Calculated properties

BiSbTe3, nanosheet by HSE06@PBE (remark: doubtful) => E_vac − E_VBM 5.28 eV
BiSbS3, nanosheet by PBE (remark: doubtful) => E_vac − E_VBM 6.18 eV
WSSe, nanosheet, +1.2% biaxial strain in its plane by WC (remark: doubtful) => E_vac − E_VBM 5.83 eV
ordered CdS0.5Se0.5, nanosheet by MS2 (remark: doubtful) => E_vac − E_VBM 5.09 eV